Calculated properties

Within LDA, hexagonal ordered TiSe1.5Te0.5 (P-6m2, no. 187) (+2.4% [0001] uniaxial strain, lateral dimensions fixed) is found to have a density of states within about 0.4 eV of the Fermi level of 0.673 states/eV per atom.
Within LDA, hexagonal IrTlS2 (P63/mmc, no. 194) is found to have a lowest optical phonon at the zone centre (negative if imaginary) of 21.75 cm⁻¹.